With PBE+U, we obtain for Pd2CoF6 (P42/mnm) a net magnetic moment μ of 0.1 μ_B/atom.

With PBE+D3(BJ), we obtain for BaCa3O4 (C2/m) (-2.25% biaxial strain in the (010) plane) a strain energy of 9.592 meV per atom and a direction-averaged in-plane stress σ_ip (positive for tension) of -4.417 GPa.

Calculations on ZnCdTe2 (P-4m2) (+2.4% biaxial strain in the (001) plane) with DFT-LDA yield a (001) out-of-plane strain of -3.014 %.

With CHGNet 0.3.0 (machine-learned potential), we obtain for a 2D sheet of HfNbS4 (+2% biaxial strain in its plane) a strain energy of 5.860 meV per atom and an average in-plane stress (tensile positive) of 1.188 N/m.

With DFT-LDA, we obtain for Mo4S3Se3Te2 (Pm) a hole conductivity effective mass (directional harmonic mean) of 1.018 m0.

Calculations on KTaO3 (Pm-3m) (-1.5% uniaxial strain along [111]) with DFT (PBE) (remark: doubtful) yield a minimum optical phonon frequency ω_min at the Γ point (imaginary modes negative) of -38.78 cm⁻¹.

Calculations on PtCuOSe (R3m) (-1% biaxial strain in the (10-10) plane) with AM05 yield a density of states N(E) averaged over approximately E_F ± 0.2 eV of 0.602 states/eV per atom.

With r²SCAN+rVV10, we obtain for NbTiSe3Te (P3m1) (+0.75% biaxial strain in the (0001) plane) a (0001) out-of-plane strain of -0.384 %.

With DFT (PBE), we obtain for V3IrPd2 (Pmma) a formation energy of -0.3 eV atom⁻¹.

Calculations on SiZrN2 (P4/mmm) with WC yield a density of states N(E) averaged over approximately E_F ± 0.2 eV of 0.417 states/eV per atom and an average electron speed at the Fermi level of 7.345 10⁵ m/s.

With PET-OMat-S (machine-learned potential), we obtain for TiCo2NiSi2 (Pmc2_1) (-1.5% uniaxial strain along [100]) an average volume per atom of 12 Å^3/atom.

With DFT-LDA, we obtain for Pt4AgZnIn2 (P4/mmm) a mass per unit volume of 15.80 g/cm3, a ⟨d_NN⟩ of 2.744 Å, a lattice parameter a of 4.060 Å, a cell length c of 7.546 Å and a Zn-site bond length averaged over the 12 nearest neighbours of 2.768 Å.